DFT results

crystal & space group & system & method & remark & defect formation enthalpy ΔHf [eV] \\
\hline
YSc₂InN₄ & #160 & neutral Y monovacancy, 32-atom supercell, referenced to the pure elements & MACE-MPA-0 (machine-learned potential) & - & 5.82 \\
SnSiGe₂ & #122 & neutral Si monovacancy, -3% biaxial (001) strain, 32-atom supercell, elemental reference states & revPBE+D3(BJ) & doubtful: it includes the strain energy of another functional's geometry & 1.67 \\
W3Ge2Si4 & I4/mmm & neutral Si vacancy (next to 4 Ge, 1 Si and 5 W), 36-atom cell, from the pure elements & PET-OMat-S (machine-learned potential) & - & 1.43 \\
AlIn₂GaO₆ & #187 & neutral O monovacancy (next to 1 Ga and 3 In), 40-atom supercell, referenced to the pure elements & SevenNet-0 (machine-learned potential) & - & 4.42 \\
MgInAlO4 & R3m & neutral Mg-on-Al antisite, 28-atom cell, from the pure elements & r2SCAN & doubtful: it includes the strain energy of another functional's geometry & 3.34 \\
TiMo₃CN₃ & #156 & neutral Mo monovacancy (site 2 of 3), 32-atom supercell, referenced to the pure elements & PET-OMat-S (machine-learned potential) & - & 3.84 \\
ZrSiC₂ & #156 & neutral C monovacancy (site 3 of 6), 36-atom supercell, referenced to the pure elements & RPBE & doubtful: it includes the strain energy of another functional's geometry & 1.71 \\
MnCoNi₆ & #123 & neutral Ni monovacancy (next to 4 Co and 8 Ni), 32-atom supercell, referenced to the pure elements & PBEsol & - & 1.84 \\
Ge2STe & Pm & neutral Te vacancy, 32-atom cell, from the pure elements & r2SCAN+SOC & doubtful: it includes the strain energy of another functional's geometry & 1.19 \\
InAl₂Sb₃ & #156 & neutral Al monovacancy (site 2 of 2), 24-atom supercell, referenced to the pure elements & PBEsol+D3 & doubtful: it includes the strain energy of another functional's geometry & 2.41 \\
Pt3S2Se4 & P3m1 & neutral Pt vacancy (site 3 of 3), 36-atom cell, from the pure elements & LDA & doubtful: it includes the strain energy of another functional's geometry & 3.50 \\
LaY₃O₆ & #156 & neutral native O interstitial, 30-atom supercell, referenced to the pure elements & r2SCAN+rVV10 & - & 0.55 \\
NaSnP & P63mc & neutral Sn-on-Na antisite, 24-atom cell, from the pure elements & MACE-MPA-0 (machine-learned potential) & - & 1.18 \\
BaPtSb & #187 & neutral native Sb interstitial, 24-atom supercell, referenced to the pure elements & PET-OMat-S (machine-learned potential) & - & 1.39 \\
rock-salt MgSe & Fm-3m & neutral Se vacancy, 54-atom cell, Se-rich & LDA & doubtful: it includes the strain energy of another functional's geometry & 4.26 \\
Pd & I4/mmm & neutral B interstitial, under +1% of biaxial strain in the (001) plane, 27-atom cell, from the pure elements & PET-OMAD-S (machine-learned potential) & - & -1.02 \\